Crystal  Space group  Functional  Result
V2FeIr9 intermetallic  No. 123  DFT (r2SCAN)  states at Fermi level with spin-orbit coupling 0.69 per eV per atom; cohesive energy with spin-orbit coupling 6.35 eV/atom
Ca2CuO2Br  No. 166  r²SCAN shifted to the HSE06 gap  refractive index at 589 nm (across c) 1.99; refractive index at 589 nm (along c) 1.90
lithium magnesium tantalum oxide Li3Mg2TaO6  No. 12  DFT (r2SCAN)  electron mass (along b) 1.2 m_e; electron mass (at 4° from [101]) 1.3 m_e; electron mass (at 4° from [10−1]) 3.7 m_e
SrPd4Bi intermetallic  No. 216  DFT (r2SCAN)  permittivity at 633 nm (ε1) -12; permittivity at 633 nm (ε2) 20
potassium silver iron chloride KAgFeCl5  No. 15  r²SCAN+U+rVV10  formation energy -1.24 eV/atom
Mg3AuIn  C2/m  DFT (r2SCAN)  plasma frequency 5.98 eV; rms Fermi velocity 9.95 ×10⁵ m/s; resistivity times mean free path 14.5 ×10⁻¹⁶ Ω m²; lowest plasma frequency 4.98 eV; highest plasma frequency 7.03 eV; resistivity times mean free path along best axis 11.1 ×10⁻¹⁶ Ω m²
Gd3Si2S8Cl  No. 15  DFT (r2SCAN)  volume 22.4 Å³/atom
NaBeB3O6  Pna21  DFT (r2SCAN)  elastic constant (C44) 16.9 GPa; elastic constant (C55) 45.7 GPa; elastic constant (C66) 19.7 GPa